compound; case; theory; remark; result
amorphous Si₃N₄ surface with 4.3 NH₂ nm⁻² and 4.3 NH nm⁻²; "dicarbonyl(methylcyclopentadienyl)(nitrosyl)molybdenum adsorbed on a full inhibitor layer of acetic acid (bound by AcOH + NH2* → C2H3O2* + NH3; 4.3 per nm²), 1.16 nm² supercell, gas pressure 10 Pa"; transition-state theory on r2SCAN+rVV10; "not checked against measurements; one patch of a glass that a learned potential made; the slab has a lower form; with estimated vibrations"; log10(equilibrium coverage) of the molecularly adsorbed species at 250 °C, as a fraction of sites and with reactions neglected -6.3
amorphous InGaZnO4 (cooled at 3 K/ps); "O atom (bonded to 1 Ga and 2 Zn; to 1 In, 1 Ga and 2 Zn without the defect; 3.43 Å from the defect) at an O vacancy (charge +2; the missing O was bonded to 1 In, 1 Ga and 1 Zn; nearest metals Zn at 2.3 Å, Zn at 2.8 Å, Ga at 3.0 Å, Ga at 3.0 Å and In at 3.2 Å)"; LAK on r2SCAN geometries; "such values missed their lab check; a learned potential made the glass"; ¹⁷O quadrupolar coupling constant C_Q 4.37 MHz
ZrF₄(100) in the β phase; reaction Zr* + 4 F* + 2 iPrOH(g) → Zr vacancy + ZrF2(OiPr)2(g) + 2 HF(g) at a top Zr atom (originally bonded to 6 F), A = 1.54 nm² per surface cell; r2SCAN+rVV10; this method missed its lab check on which materials etch; energy of the overall reaction per atom removed 4.23 eV
a free-standing (110) film of 6 cation layers cut from tetragonal (P42/nmc) HfO2; indexed on a 3.6 × 3.6 × 5.2 Å cell, with 1 × (O replaced by 2 Cl) on each face per 26 Å² cell; LDA on r2SCAN+rVV10 geometries; not checked against measurements; bulk energy of the parent phase with respect to monoclinic P21/c bulk 114.6 meV per cation
the gas-phase reaction Al(iPr-amd)(CH3)2 → Al(CH3CH(CH3)NC(CH3)NCHCH3)(CH3)2 + CH3; iPr-amd: N,N'-diisopropylacetamidinate; CCSD(T)//PBE0-D3(BJ); not checked against measurements; reaction enthalpy Δ_rH at T = 298 K 326.4 kJ/mol
Zn-decorated Σ11 (113)[11̄0] STGB of FCC Cu; dopant on Cu site, 1.18 dopant atoms/nm²; DFT-r2SCAN; -; "smallest distance between an zinc atom and any copper atom 2.54 Å; Q_Bader of solute Zn 0.25 e; grain boundary expansion relative to the clean boundary, measured along the boundary normal 0.02 Å"
bare tungsten(110); "reaction Mo(NtBu)2(NMe2)2 → Mo(NtBu)2(NMe2)* + NMe2* (Mo(NtBu)2(NMe2)2 = bis(tert-butylimido)bis(dimethylamido)molybdenum) at a full inhibitor layer of acetylacetone (enol) (bound by Hacac → C5H7O2* + ½ H2; 2.7 per nm²), 1.48 nm² supercell, gas pressure 10 Pa"; transition-state theory on rev-vdW-DF2//r2SCAN+rVV10; "not checked against measurements; from a constrained structure, not a true saddle; the final products' energy is unknown; with estimated vibrations"; "log10 of net reaction events per site per second at 150 °C, disregarding competing reactions -48.9; log10 of net reaction events per site per second at 250 °C, disregarding competing reactions -40.8; log10 of net reaction events per site per second at 350 °C, disregarding competing reactions -35.3"
outward diffusion of O at the Al/Ni-terminated NiAl(110) surface; the most weakly bound atom of an adsorbed layer of 10.0 O atoms/nm² (7 per cell), with the others left on the surface, from its most stable site up to 2.15 Å deep to that on the surface; r2SCAN+rVV10 + harmonic transition-state theory on rescaled rev-vdW-DF2 geometries and vibrations; "not checked against measurements; the saddle leads to a state with another adatom moved"; "lg(k/s⁻¹) at 200 °C 1.6; lg(k/s⁻¹) at 300 °C 3.5; lg(k/s⁻¹) at 400 °C 4.9"
Al–Ce co-doped polar o-phase HfO₂ (Pca2_1) with Al on 6.25% and Ce on 3.12% of cation sites, compensated by vacancies on 1.56% of O sites; stress-free, single Hf₂₉Al₂CeO₆₃ special quasirandom structure, collective polarization reversal through the Pbcm intermediate with oxygen crossing the cation planes; DFT-PBEsol; "not checked against measurements; includes an atom's hop to another site"; "polarization switching barrier 162.9 meV per formula unit; energy of the switched state relative to the initial state, with the dopant sites unchanged 14.5 meV per formula unit; c-axis spontaneous polarization, half the polarization change on switching 75.6 μC/cm²"
Mo(cyclo[C(CHCH3)CHCHCHCHCH])(PhEt) adsorbed on Mo(321); PhEt: ethylbenzene; optB88-vdW//rev-vdW-DF2; "the same calculation in rev-vdW-DF2 missed its lab check; close to its periodic image, so may depend on the cell's size"; formation energy with Mo(s), CH₄(g) and H₂(g) as reference states 10.81 eV
SiCl₃I adsorbed on Si-terminated t-WSi₂(112); -; detailed balance with unit sticking on rev-vdW-DF2; this method missed its lab check on binding energies; "common logarithm of the desorption rate coefficient k_des in s⁻¹ at 200 °C 11.8; common logarithm of the desorption rate coefficient k_des in s⁻¹ at 300 °C 12.5; common logarithm of the desorption rate coefficient k_des in s⁻¹ at 400 °C 13.1"
a-SiO₂ with a surface OH coverage of 4.1 per nm²; "tricarbonyl(2,3-dimethylbutadiene)ruthenium adsorbed on a full inhibitor layer of butylphosphonic acid (bound by BuPO3H2 + OH* → PC4H10O3* + H2O; 3.4 per nm²), less one molecule per cell,, slab cell with a surface area of 1.45 nm²"; transition-state theory on optB88-vdW//r2SCAN+rVV10; "not checked against measurements; one patch of a glass that a learned potential made; the slab has a lower form; with estimated vibrations"; "molecular desorption activation energy from the local Arrhenius slope at 250 °C 1.05 eV; base-10 logarithm of the rate constant for desorption of the intact molecule in s⁻¹ at 150 °C 6.0; base-10 logarithm of the rate constant for desorption of the intact molecule in s⁻¹ at 250 °C 8.4; base-10 logarithm of the rate constant for desorption of the intact molecule in s⁻¹ at 350 °C 10.0"
substitutional As at the Ta site 3.3 Å below the Si-terminated TaSi₂(101̄2) surface; -; BEEF-vdW on rescaled rev-vdW-DF2 geometries; "the same calculation in rev-vdW-DF2 missed its lab check on pure metals; metastable, as a structure with a displaced host atom lies lower; reference state: metastable, as a structure with a displaced host atom lies lower"; E_seg (vs. equivalent site 4.2 Å deep, negative when this site is preferred) -0.31 eV
Ba-doped tetragonal (P42/nmc) HfO₂ with Ba on 6.25% of cation sites and compensating vacancies on 3.12% of O sites; zero stress, one Hf₃₀Ba₂O₆₂ special quasirandom structure (SQS); HSE06 on r2SCAN+rVV10 geometries; "not checked against measurements; the tetragonal cell is distorted, and is tetragonal only on average"; calculated VBM–CBM gap (counting any defect levels) 5.89 eV
Si₄₀C₄₄H₆₀ model of a-SiC:H at 42 at% H; reaction Si-CH3 + HF → Si-F + CH4 of one molecule with one Si-CH3 bond, site: one bond selected for low TS energy, length: 1.85 Å, attacked Si neighbours: 4 C, leaving C neighbours: 3 H + 1 Si, angles to the bond at C: 105°, 111°, 116°; PBE0-D3(BJ) on r2SCAN+rVV10 geometries; "the same calculation in r2SCAN+rVV10 missed its lab check on reaction energies; the glass is a bond-switching model"; E_products − E_reactants (free molecule and empty glass as reactants, byproduct removed to the gas phase) -1.61 eV
gas-phase reaction CH3C(O)OH + Si(OCH3)(OSiH3)3 → CH3OH + Si(OSiH3)3(OC(O)(CH3)); "second reactant: a molecular model of a methoxy group; surface modeled: silica"; transition-state theory with Eckart tunneling on ωB97M-V//ωB97X-D3(BJ); not checked against measurements; "log₁₀ reaction probability per collision (100 °C, high-pressure limit) -11.9; log₁₀ reaction probability per collision (200 °C, high-pressure limit) -11.1; log₁₀ reaction probability per collision (300 °C, high-pressure limit) -10.5; log₁₀ reaction probability per collision (400 °C, high-pressure limit) -10.1"